Simulation summary

We ran rev-vdW-DF2 on the reaction Zr(CH3CH(CH2)CH3)F3* → Zr(CH3C(CH2)CH3)F3* + H* on Al-terminated D023-ZrAl3(110) (remark: this method puts whole depositions too far uphill) and found that its reaction energy with each species adsorbed separately is 0.10 eV.
When CH3CNH* → CH2CNH* + H* on Pt(111) is calculated with rev-vdW-DF2 (remark: not checked against measurements), the reaction energy with each species adsorbed separately is 0.54 eV.
We ran HSE06-D3(BJ)//r2SCAN+rVV10 on the reaction SnH3* + H* → SnH2* + H2(g) (elimination from an adsorbed fragment; the group's H leaves with the other site's H) at two bonded surface atoms (Si-SnH3 and Si-H) on Si(110) slab with the remaining surface sites capped by H atoms (1.25 nm² cell) (remark: not checked against measurements; the path's product lies well above the lowest) and found that its reaction energy to the separated products is 1.99 eV, its reaction energy excluding product desorption is 1.85 eV and its energy cost of releasing the product molecule from the surface into the gas phase is 0.14 eV.
When the reaction Sc(Me-amd)Cp2* → Sc(Me-amd)(Cp)* + (Cp)* on Al/Sc-terminated Al3Sc(111) (Me-amd: N,N'-dimethylacetamidinate) is calculated with RPBE//rev-vdW-DF2 (remark: this method puts whole depositions too far uphill), the reaction energy with each species adsorbed separately is -0.52 eV.
We ran RPBE//rev-vdW-DF2 on SiH4* → SiH3* + H* on Si-terminated HfSi(210) (b < c < a) (remark: not checked against measurements) and found that its reaction energy with each species adsorbed separately is 0.07 eV.
We ran rev-vdW-DF2 on CH2CNCH(ads) → CH2CN(ads) + CH(ads) on mixed-terminated (Co/Si) CoSi2(110) (remark: not checked against measurements) and found that its reaction energy with each species adsorbed separately is -0.04 eV.
When CH2C(O)CHCC_ads → CH2CCHCC_ads + O_ads on aluminum-terminated NiAl(100) is calculated with optB88-vdW//rev-vdW-DF2 (remark: not checked against measurements), the reaction energy with each species adsorbed separately is -0.31 eV.
We ran r2SCAN+rVV10//rev-vdW-DF2 on CH3CHCHC_ads → CH2CHCHC_ads + H_ads on aluminum-terminated Ni2Al3(10-11) (remark: not checked against measurements) and found that its reaction energy with each species adsorbed separately is -0.34 eV.
We ran rev-vdW-DF2 on r2SCAN+rVV10 geometries on the reaction Ga-O + HBr → Ga-Br + H-O of one molecule with one Ga-O bond in a-InGaZnO4 (at one 1.91 Å bond picked for a low product, with the attacked Ga bonded to 5 O, and the leaving O to 3 Ga at angles of 125° and 131° to the bond) (remark: the same calculation in r2SCAN+rVV10 missed its lab check on reaction energies; a learned potential made the glass; other bonds change too; the search is unsure in glasses with a metal; the molecule falls apart with no barrier; includes a lasting rearrangement of the glass) and found that its reaction energy relative to the gas-phase molecule and the pristine glass (negative = exothermic) is -1.03 eV.
When the reaction Si-CH3 + CH3OH → Si-OCH3 + CH4 of one molecule with one Si-CH3 bond in porous organosilicate glass (SiCOH) with a CH3:Si ratio of 2:3 (Si27C18O45H54 model) (mean over 3 typical bonds) is calculated with r2SCAN+rVV10 (remark: this method missed its lab check on reaction energies; the glass is a bond-switching model), the energy of reaction (referenced to the free gas and pristine glass, with the byproduct desorbed to the gas phase, negative when favorable) is -1.23 eV.
When the etch step *GaF2 + F2(g) → *GaF2-F + F (on 1 P), where F is shared with Ga (F2 splitting its F-F bond; once the site has reacted with 2 F2) on uncovered GaP (110) crystal face (1.25 nm² cell) is calculated with HSE06-D3(BJ)//r2SCAN+rVV10 (remark: not checked against measurements; a surface atom is also pulled from its site), the product energy minus the sum of the isolated reactant energies is -5.92 eV.
We ran optB88-vdW//rev-vdW-DF2 on Al(CH3)Cl* → Al(CH3)* + Cl* on η2-CuAl(001) (Al/Cu-terminated, axis convention b < c < a) (remark: this method puts whole depositions too far uphill) and found that its reaction energy with each species adsorbed separately is 0.06 eV.
We ran r2SCAN+rVV10 on the reaction O-H* + O-SnMe(NMe2)2* → (O)2SnMe(NMe2)* + HNMe2 (later ligand exchange; following O-H* + SnMe(NMe2)3 → O-SnMe(NMe2)2* + HNMe2; the grafted Sn is bonded to one O of the surface) on amorphous SiO2 with a surface OH density of 4.1 nm⁻² (1.45 nm² cell) (remark: not checked against measurements; one patch of a glass that a learned potential made) and found that its reaction energy to the separated products is 0.61 eV, its reaction energy at the most stable site found, to the separated products is 0.41 eV, its reaction energy excluding product desorption is -0.48 eV and its energy cost of releasing the product molecule from the surface into the gas phase is 1.08 eV.
We ran r2SCAN+rVV10//rev-vdW-DF2 on the reaction Ru(cyclo[CCHCHCHCH])(Cp)* → Ru(Cp)* + cyclo[CCHCHCHCH]* on Al/Ru-terminated RuAl(110) (remark: this method puts whole depositions too far uphill; an adsorbate's ring lies on the surface, and has nearly left its metal; the slab's lower magnetic state isn't used) and found that its reaction energy with each species adsorbed separately is -0.13 eV.
When the ligand transfer O* + TiF4 → O-TiF3* + F*, which hands F to a top Al atom (originally bonded to 3 O) on bare amorphous Al2O3 (1.11 nm² cell) is calculated with rev-vdW-DF2//r2SCAN+rVV10 (remark: not checked against measurements; includes a rearrangement of the surface; one patch of a glass that a learned potential made), the reaction energy with the separated reactants as the zero of energy is -2.39 eV.
We ran rev-vdW-DF2 on the splitting of surface-bound CH2CCHC(CH2)OH into surface-bound CH2CCHC(CH2)O and one hydrogen adatom on the nickel/silicon-terminated (010) face of NiSi (b the shortest axis, c the longest) (remark: not checked against measurements) and found that its reaction energy with each species adsorbed separately is -0.78 eV.